Within RPBE, the Mn-doped Σ5 (001) twist grain boundary of bcc Mo (solute concentration per unit boundary area: 1.01 nm⁻²) (remark: the same calculation in r2SCAN missed its lab check) is found to have a lowest segregation energy E_seg,min with respect to the most stable solute site in bulk Mo (negative if bound) of -0.57 eV.
Within RPBE, titanium interfacial diffusion at the coincidence-lattice interface of Mo(110) against Ta-terminated WC-type TaN(0001) (near-coincidence 15:14 cell, rotated through 0.4°, TaN layer under 1.4% and -0.7% in-plane strain) (remark: the same calculation in r2SCAN missed its lab check; an idealized interface) is found to have a ΔE for moving the solute from its most stable bulk Mo site to the segregation site (negative = downhill) of 0.11 eV.